Simulation summary

With PBE+D3(BJ), we obtain for TaPtSe$_2$Te$_2$ (P2/m, monoclinic) an enthalpy of formation of -0.31 eV atom⁻¹.

With PET-OMat-S (machine-learned potential), we obtain for HfTaNbC$_3$ (P$\bar{3}$m1, trigonal) (P-3m1 order with 33% unlike pairs) an enthalpy of formation of -0.75 eV atom⁻¹.

Calculations on ordered Mg$_{0.5}$Zn$_{0.5}$Cl$_2$ (P2/m, monoclinic) with rVV10 yield an enthalpy of formation of -1.69 eV atom⁻¹.

Calculations on Sr2TiRuO6 (P4/mmm) with GGA-PBE (remark: doubtful: it includes the strain energy of another functional's geometry) yield an enthalpy of formation of -2.46 eV atom⁻¹.

With MACE-MPA-0 (machine-learned potential), we obtain for ScGaO$_3$ (P6$_3$/mmc, hexagonal) an enthalpy of formation of -2.84 eV atom⁻¹.

Calculations on SnSiC2 (P3m1) with MACE-MPA-0 (machine-learned potential) yield an enthalpy of formation of 0.36 eV atom⁻¹.

With SevenNet-0 (machine-learned potential), we obtain for ordered CaTi$_{0.5}$Zr$_{0.5}$O$_3$ (P4/mmm, tetragonal) an enthalpy of formation of -3.09 eV atom⁻¹.

Calculations on CoNiCuIn (F$\bar{4}$3m, cubic) with RPBE yield an enthalpy of formation of 0.16 eV atom⁻¹.

With GGA-PBE, we obtain for ordered Mg$_{1.5}$Zn$_{1.5}$Al$_2$N$_4$ (C2, monoclinic) (remark: doubtful: it includes the strain energy of another functional's geometry) an enthalpy of formation of -0.67 eV atom⁻¹.

With optB88-vdW, we obtain for ZnSn$_3$O$_4$ (P4mm, tetragonal) an enthalpy of formation of -1.40 eV atom⁻¹.

Calculations on orthorhombic cesium lead tribromide with DFT-LDA (remark: doubtful: it includes the strain energy of another functional's geometry) yield an enthalpy of formation of -1.56 eV atom⁻¹.

With DFT-LDA, we obtain for LaTiAl$_2$O$_6$ (I$\bar{4}$2m, tetragonal) (remark: doubtful: it includes the strain energy of another functional's geometry) an enthalpy of formation of -3.27 eV atom⁻¹.

Calculations on ordered Ta$_{0.5}$Nb$_{0.5}$C (P$\bar{6}$m2, hexagonal) with PET-OMAD-S (machine-learned potential) yield an enthalpy of formation of -0.44 eV atom⁻¹.

With r2SCAN+rVV10, we obtain for CdB2ZrO6 (R-3) (remark: doubtful: it includes the strain energy of another functional's geometry) an enthalpy of formation of -2.78 eV atom⁻¹.

With GGA-PBE, we obtain for Cu3Au-type PtNi$_3$ an enthalpy of formation of -0.07 eV atom⁻¹.

With r²SCAN, we obtain for GeZrO$_4$ (P$\bar{4}$m2, tetragonal) (remark: doubtful: it includes the strain energy of another functional's geometry) an enthalpy of formation of -2.54 eV atom⁻¹.